Simulation summary

Au₅AgSi (gold silver silicide) (space group P4/mmm, #123), neutral point defect Agᵢ, 28-atom supercell, referenced to the pure elements; TM (remark: doubtful: it includes the strain energy of another functional's geometry); energy of formation: 0.29 eV
TaVMoC2 (space group R3m), (11-20) surface, 4.5 Å film; r²SCAN; E_surf: 3.22 J/m^2
(112̄0) intermetallic PtPdNi₂ surface (space group R3m, #160), 5.3-Å-thick slab; r²SCAN; E_vac − E_F: 4.75 eV
YbBr₂ (ytterbium bromide) (space group Pnnm, #58), (001) facet, 10.6-Å-thick slab; r2SCAN+D4 (remark: doubtful: it includes the strain energy of another functional's geometry); E_surf: 0.50 J/m^2
Ba2AuP (space group R3m), (11-20) surface, 6.8 Å film; BEEF-vdW; E_vac − E_CBM: 2.68 eV
intermetallic NbW₂ (space group P3̄m1, #164), neutral point defect W(Nb), 36-site supercell; r2SCAN+SOC; density of states within about 0.4 eV of the Fermi energy: 0.445 states/eV per atom
Al₂Ga₆N₅As₃ (space group P1, #1), neutral point defect Hᵢ, 32-site supercell; r²SCAN; density of states within about 0.4 eV of the Fermi energy: 0.100 states/eV per atom
K₂AgCuTe₂ (potassium silver copper telluride) (space group P6̄m2, #187), point defect Ra(K), substituted fraction x = 1/8; PBEsol; computed maximum bandgap in the neighbourhood of the Fermi energy: 0.385 eV; computed electronic gap between occupied and empty levels: 0.000 eV
ScZr2Zn6 (space group P6/mmm), (10-10) surface, 12.8 Å film; PBEsol; E_surf: 1.84 J/m^2
Al₂In₃PSb₄ (space group R3m, #160), point defect As(Sb) (site 2 of 4), substituted fraction x = 1/16; r2SCAN0; computed maximum bandgap in the neighbourhood of the Fermi energy: 1.174 eV; computed electronic gap between occupied and empty levels: 1.174 eV
Nb5Ge (space group Cmmm), (010) surface, 20.3 Å film; vdW-DF3-opt1 (remark: doubtful: it includes the strain energy of another functional's geometry); E_surf: 2.78 J/m^2
(100) intermetallic In₈Al surface (space group I4/mmm, #139), 10.1-Å-thick slab; HISS; computed E_g: 0.00 eV
Mg4In3Ga (space group P4/mmm); PBEsol; formation enthalpy: -0.13 eV atom⁻¹
Cs₃CdBr₅ (cesium cadmium bromide) (space group I4/mcm, #140), neutral point defect V(Cs) (11-fold site), 36-atom supercell, referenced to the pure elements; PBEsol; energy of formation: 4.56 eV
intermetallic MgScCu₂ (space group P4/mmm, #123), point defect Au(Cu), substituted fraction x = 1/16; r²SCAN; density of states within about 0.4 eV of the Fermi energy: 0.489 states/eV per atom
PdCu8, (100) film, about 12 Å thick ({110} on the underlying cubic axes); HSE06 (remark: doubtful); E_vac − E_F: 4.34 eV